Computed values

Lu5Sn3O (Fmmm), neutral vacancy on the Lu sublattice (site 1 of 3), 36-atom cell | PBEsol | density of states within about 0.4 eV of the Fermi level: 0.500 states/eV per atom
TiVSi4 (C2/m) | SevenNet-l3i5 (machine-learned potential) (remark: without LO-TO splitting) | highest zone-center phonon frequency: 422 cm⁻¹
V8Al4CN3 (P-3m1), Fe-for-Al substitution (site 2 of 2), 25% Fe | r²SCAN | lattice constant a: 2.848 Å | lattice constant c: 26.03 Å | mean distance from the doped site to its 12 nearest neighbours: 2.730 Å | change in volume per atom: -1.137 %
HfWTi2O8 (Cmmm), neutral Hf-on-Ti antisite, 24-atom cell, from the pure elements | r²SCAN (remark: doubtful) | formation energy: -0.86 eV